DFT results

wurtzite aluminum nitride (P6<sub>3</sub>mc), Tc<sub>Al</sub>, charge -1, spin 5/2, about C3v symmetry, nucleus: N with 3 Al at 1.83 to 1.84 Å and 1 Tc at 2.15 Å, 2.15 Å from the atom with the most spin, mean of 3 alike by PBEsol on HSE06 geometries => ¹⁴N isotropic hyperfine coupling constant 1.62 MHz, dipolar hyperfine coupling T of ¹⁴N (A∥ = A<sub>iso</sub> + 2T) -0.15 MHz, ¹⁴N nuclear quadrupole coupling constant 0.45 MHz, ∫(ρ↑ − ρ↓) dV over the atom's Voronoi cell 0.211 electrons